MgMoIr$_2$ in P4/mmm, #123 | PBEsol | lowest zone-center optical phonon frequency (negative if imaginary) 109.3 cm-1
InAuSb$_2$ in P$\bar{4}$m2, #115, fixed InGaSb$_2$ cell | HSE06 | calculated band-gap energy 0.00 eV
AgHg$_2$GaS$_4$ in I$\bar{4}$2m, #121, (001)-plane biaxial strain: +2% | LDA (remark: without LO-TO splitting) | highest Γ-point phonon frequency 339 cm-1
AgIrS$_2$ in R$\bar{3}$m, #166 | r²SCAN | directional harmonic mean hole mass ⟨1/m$_h$*⟩⁻¹ 0.667 m₀